[TASK] Ga on Si's site near the interface of Si3N4 on the polar faces of Al0.25Ga0.75N, 1.9 Å into the amorphous Si3N4 from interface 1, the metal face, (0001), of Al0.25Ga0.75N against Si3N4, at a site bonded to 4 N (remark: one site in one model; a metastable level in HSE06; includes a wider rearrangement of the stack; involves a charge at which the stack's own anions bond to each other; the defect moves or rebonds away from this site; the same calculation in HSE06 missed its lab check): trap energy ET − EV for the +1/0 transition, with respect to the Al0.25Ga0.75N valence band = 1.19 eV